Simulation summary

Calculations on a neutral C vacancy in Sc3C2Sb (P63/mmc) (36-atom cell, from the pure elements) with DFT-r2SCAN yield a formation energy of 0.03 eV.
With rVV10, we obtain for a neutral W-on-Mo antisite (site 2 of 2) in ordered W0.25Mo0.75Se2 (Imm2, #44) (24-atom cell, from the pure elements) a formation energy of 0.39 eV.
With DFT-HSE06, we obtain for a neutral interstitial N atom in Pt1 Ti2 (I4/mmm, #139) (27-atom cell, from the pure elements) (remark: doubtful: it includes the strain energy of another functional's geometry) a formation energy of -1.82 eV.
Calculations on a neutral Cu interstitial in VCl3 (P-31m) (24-atom cell, V-rich) with DFT-r2SCAN (remark: doubtful: it includes the strain energy of another functional's geometry) yield a formation energy of 0.28 eV.
Calculations on a neutral Ti-site vacancy in Ge1 Hf1 Ti1 (P31m, #157) (27-atom cell, from the pure elements) with DFT-r2SCAN yield a formation energy of 2.81 eV.
Calculations on a neutral Pd-on-Rh antisite in Pd1 Rh2 Y5 (Fmmm, #69) (32-atom cell, from the pure elements) with PET-OMat-S (machine-learned potential) yield a formation energy of 0.10 eV.
With DFT-r2SCAN, we obtain for a neutral Zr self-interstitial in Bi3 Zr4 (I-43d, #220) (28-atom cell, Zr-rich) a formation energy of 2.58 eV.
Calculations on a neutral Ge-site vacancy (next to 1 Si and 3 Sn) in Ge2 Si3 Sn1 (Pm, #6) (24-atom cell, from the pure elements) with DFT (LDA) (remark: doubtful: it includes the strain energy of another functional's geometry) yield a formation energy of 1.39 eV.
With PET-OMat-S (machine-learned potential), we obtain for a neutral Hf-site vacancy (8-fold site) in Hf3 Ru2 Ta1 (P4/mmm, #123) (24-atom cell, from the pure elements) a formation energy of 4.11 eV.
Calculations on a neutral Ti vacancy in MgTi2Pd4Zn (R-3m) (32-atom cell, from the pure elements) with DFT-PBEsol yield a formation energy of 2.01 eV.
With AM05, we obtain for a neutral Ir-site vacancy (site 2 of 3) in Cu1 Ga3 Ir4 La2 (P-4m2, #115) (30-atom cell, from the pure elements) (remark: doubtful: it includes the strain energy of another functional's geometry) a formation energy of 1.39 eV.
With HSE06+D3(BJ), we obtain for a neutral Se-site vacancy (site 2 of 4) in Pt3 Se8 Ti1 (P-3m1, #164) (36-atom cell, from the pure elements) (remark: doubtful: it includes the strain energy of another functional's geometry) a formation energy of 2.42 eV.
With SevenNet-0 (machine-learned potential), we obtain for a neutral Pb vacancy in PbSnS2 (P-1) (32-atom cell, from the pure elements) a formation energy of 0.54 eV.
With SevenNet-0+D3(BJ) (machine-learned potential), we obtain for a neutral Li-site vacancy in Br4 Hg1 Li2 (P-42m, #111) (28-atom cell, from the pure elements) a formation energy of 3.28 eV.
Calculations on a neutral Y vacancy in Mg2YSi2 (P4/mmm) (30-atom cell, from the pure elements) with vdW-DF3-opt2 (remark: doubtful: it includes the strain energy of another functional's geometry) yield a formation energy of 3.40 eV.
Calculations on a neutral Zr-site vacancy (13-fold site) in Nb1 Zr2 (P4/nmm, #129) (24-atom cell, Nb-rich) with PET-OMAD-S (machine-learned potential) yield a formation energy of 2.38 eV.
Calculations on a neutral La-site vacancy in Ag1 La2 Ni4 P3 (P-4m2, #115) (30-atom cell, from the pure elements) with SevenNet-0 (machine-learned potential) yield a formation energy of 3.55 eV.
With MACE-MPA-0 (machine-learned potential), we obtain for a neutral N interstitial in Hf6NbC7 (R-3m) (42-atom cell, from the pure elements) (remark: doubtful) a formation energy of 2.12 eV.
Calculations on a neutral interstitial Ti atom in tantalum(V) oxide (Cmmm, #65) (28-atom cell, from the pure elements) with vdW-DF3-opt1 (remark: doubtful: it includes the strain energy of another functional's geometry) yield a formation energy of 0.25 eV.
With DFT-r2SCAN, we obtain for a neutral Ar interstitial in RbCl2 (I4/mmm) (30-atom cell, Rb-rich) a formation energy of 0.09 eV.
Calculations on a neutral O-site vacancy (site 4 of 6) in In1 O6 Sc1 Zn3 (R3m, #160) (33-atom cell, from the pure elements) with r2SCAN+rVV10 yield a formation energy of 6.34 eV.
Calculations on a neutral Pd-on-Al antisite (14-fold site) in Pd4CuAl3 (P4/mmm) (32-atom cell, from the pure elements) with DFT-r2SCAN yield a formation energy of 1.34 eV.
Calculations on a neutral Ga-on-La antisite in Co1 Ga3 Ge2 La3 (P31m, #157) (27-atom cell, from the pure elements) with PET-OMat-S (machine-learned potential) yield a formation energy of 2.28 eV.
Calculations on a neutral As-on-N antisite (site 2 of 3) in As1 In6 N5 (Cm, #8) (36-atom cell, from the pure elements) with OFR2 (remark: doubtful: it includes the strain energy of another functional's geometry) yield a formation energy of 1.05 eV.